DFT results

When the reaction AlClI* → AlCl* + I* on Al-terminated Al3Ta(110) is calculated with harmonic transition-state theory on RPBE//rev-vdW-DF2, the log10 of the forward rate coefficient in s⁻¹ at 200 °C is 7.6, the log10 of the forward rate coefficient in s⁻¹ at 300 °C is 8.4, the log10 of the forward rate coefficient in s⁻¹ at 400 °C is 9.1 and the log10 of the reverse rate constant in s⁻¹ at 300 °C, per site at unit coverages is 11.2.